compound & space group & system & method & remark & top zone-centre optical mode [1/cm] \\
\hline
TiSiC$_2$ & P6$_3$mc & -2% isotropic strain within the (0001) plane & GGA-PBE & without LO-TO splitting & 796 \\
CSi$_3$ & P$\bar{4}$m2 & - & PET-OMat-S (machine-learned potential) & without LO-TO splitting & 635 \\
BiSbSe2Te & - & sheet & r2SCAN meta-GGA & without LO-TO splitting & 188 \\
Zr2RuNiSi2 & R-3m & - & PET-OMat-S (machine-learned potential) & without LO-TO splitting & 287 \\